First-principles data

[r2SCAN+rVV10] NaLiSr4BiAsTe2 (Pmmn, no. 59): total magnetic moment per atom = 0.0 μ_B/atom